gas-phase dissociative ionization e⁻ + Hdmamp → (CH3)2NCHC(CH3)2OH + H⁺ + 2 e⁻, parent molecule: 1-dimethylamino-2-methyl-2-propanol
functional: ωB97M-V//ωB97X-D3(BJ)
thermodynamic energy threshold E_thr at 0 K: 17.34 eV

CH3C(O)CO adsorbate on Cu(111)
functional: r2SCAN+rVV10//rev-vdW-DF2
remark: the same calculation in rev-vdW-DF2 missed its lab check
ΔE_form with CH4, H2O and H2 gases as the energy reference: 4.87 eV

Si-I, Ti at an interstitial site, charge +1, spin 3/2, about Td symmetry, nucleus: Si with 4 Si at 2.36 Å, 8.06 Å from the atom with the most spin, mean of 24 alike
functional: PBEsol on HSE06 geometries
net unpaired spin inside the atomic Voronoi polyhedron: 0.004 electrons

SiH2Cl2(a) → SiH2Cl(a) + Cl(a) on Ti5Si3(0001)-Si/Ti
functional: RPBE//rev-vdW-DF2
remark: not checked against measurements; its magnetic state may differ from rev-vdW-DF2's; the program warned about an electronic state
reaction energy with each species adsorbed separately: -1.35 eV

an extra Au atom in amorphous Ta4N5, relaxed from the largest voids, mean over sites
functional: PBEsol on r2SCAN geometries
remark: the same calculation in r2SCAN missed its lab check; a learned potential made the glass; the glass settled further at some sites; single hops understate the barrier to diffusion
minimum single-hop barrier: 2.14 eV
E_sol at the saddle point of the easiest hop, referenced to bulk Au: 2.97 eV

V_O near an interface of HfO2/SiO2/Si(110), 2.9 Å into the amorphous HfO2 from interface 2, the first interface of SiO2 with HfO2, at a site bonded to 4 Hf
functional: HSE06
remark: one site in one model; one charge is only metastable; the glass itself may hold the carrier; a nearby site is lower; a lower state of another sort isn't counted; this method missed its lab check; includes rebonding
mass-weighted atomic displacement on charge capture or emission, ΔQ (+1/0): 19.7 amu^½ Å

gas-phase abstraction Rh(Me-amd)(CO)2 + H → Rh(CH3NC(CH2)NCH3)(CO)2 + H2, Me-amd: N,N'-dimethylacetamidinate
functional: transition-state theory with Eckart tunneling on PBE0-D3(BJ)//ωB97X-D3(BJ)
remark: not checked against measurements
log10(k∞/cm³ molecule⁻¹ s⁻¹) at 100 °C: -13.9
log10(k∞/cm³ molecule⁻¹ s⁻¹) at 200 °C: -13.4
log10(k∞/cm³ molecule⁻¹ s⁻¹) at 300 °C: -13.0
log10(k∞/cm³ molecule⁻¹ s⁻¹) at 400 °C: -12.7

hydroxylated monoclinic HfO2(-111), with 2.3 terminal OH and 2.3 bridging OH per nm², reaction O-H* + O-MoO2Cl* → (O)2MoO2* + HCl (later ligand exchange; following O-H* + MoO2Cl2 → O-MoO2Cl* + HCl; the grafted Mo is bonded to two O of the surface), 1.31 nm² cell
functional: HSE06-D3(BJ)//r2SCAN+rVV10
remark: not checked against measurements
ΔE_rxn (separated products): 1.76 eV
reaction energy including product desorption, at the best site found: 1.63 eV
energy change of reaction up to the adsorbed products: 2.91 eV